First-principles data

Calculations on Ti(HBr)(NH)* formation from Ti(NH₂)Br* on N/Ti-terminated TiN(100) with harmonic transition-state theory on rev-vdW-DF2 (remark: this method missed its lab check on barriers) yield a decadic logarithm of the forward rate coefficient in s⁻¹ at 200 °C of -17.4, a decadic logarithm of the forward rate coefficient in s⁻¹ at 300 °C of -11.7, a decadic logarithm of the forward rate coefficient in s⁻¹ at 400 °C of -7.7 and a base-10 logarithm of the reverse reaction rate constant in s⁻¹ at 300 °C of 11.5.

Calculations on AlHI₂(ads) → AlHI(ads) + I(ads) on Al-terminated Al₃Ti(110) with harmonic transition-state theory on RPBE//rev-vdW-DF2 yield a decadic logarithm of the forward rate coefficient in s⁻¹ at 200 °C of 9.9, a decadic logarithm of the forward rate coefficient in s⁻¹ at 300 °C of 10.4, a decadic logarithm of the forward rate coefficient in s⁻¹ at 400 °C of 10.7, a log10 of the backward rate constant in site⁻¹ s⁻¹ at 300 °C and unit coverages of 11.5 and a log10 of the reactive uptake coefficient per gas-surface collision at T = 300 °C of 0.0.